First-principles data

compound  symmetry  functional  result
AlRhRuV  No. 216  r²SCAN  mean Bader charge (V) 1.21 e; mean Bader charge (Ru) -1.54 e; mean Bader charge (Rh) -1.63 e; mean Bader charge (Al) 1.97 e
NpBr3Cl  No. 51  r2SCAN+rVV10  mean Bader charge (Np) 2.16 e; mean Bader charge (Br) -0.53 e; mean Bader charge (Cl) -0.56 e
Mn2CaC2  No. 139  r²SCAN  mean Bader charge (Ca) 1.44 e; mean Bader charge (Mn) 0.81 e; mean Bader charge (C) -1.53 e
Sn4Ca5  No. 12  r²SCAN  mean Bader charge (Ca) 1.34 e; mean Bader charge (Sn) -1.67 e
AgMg7  No. 139  r²SCAN  mean Bader charge (Mg) 0.54 e; mean Bader charge (Ag) -3.75 e
CaMoO4  C2/m  r²SCAN  mean Bader charge (Ca) 1.66 e; mean Bader charge (Mo) 2.73 e; mean Bader charge (O) -1.10 e
AgZn6Al5  C2/m  r²SCAN  mean Bader charge (Ag) -0.80 e; mean Bader charge (Zn) -0.31 e; mean Bader charge (Al) 0.53 e
silver aluminum selenide (AgAlSe2)  No. 156  r²SCAN  mean Bader charge (Ag) 0.37 e; mean Bader charge (Al) 2.22 e; mean Bader charge (Se) -1.29 e
HfPdAgIn  F-43m  r²SCAN  mean Bader charge (Hf) 1.65 e; mean Bader charge (Pd) -1.16 e; mean Bader charge (Ag) -0.69 e; mean Bader charge (In) 0.20 e
cobalt monophosphide (CoP)  No. 62  r²SCAN  mean Bader charge (Co) 0.25 e; mean Bader charge (P) -0.25 e
BeAlB  F-43m  r²SCAN  mean Bader charge (Be) 1.58 e; mean Bader charge (Al) 2.26 e; mean Bader charge (B) -3.84 e
WSnF5  No. 15  r2SCAN+U  mean Bader charge (Sn) 1.66 e; mean Bader charge (W) 2.24 e; mean Bader charge (F) -0.78 e